PuWB3 (P21/m) by r2SCAN => boron 2p occupation number per atom 2.4, EF-referenced center of mass of the occupied B 2p partial DOS -4.87 eV
Zn3Al (P4/mmm) by r2SCAN => zinc 3d occupation number per atom 10, EF-referenced center of mass of the occupied Zn 3d partial DOS -7.89 eV, aluminum 3p occupation number per atom 2.8, EF-referenced center of mass of the occupied Al 3p partial DOS -4.52 eV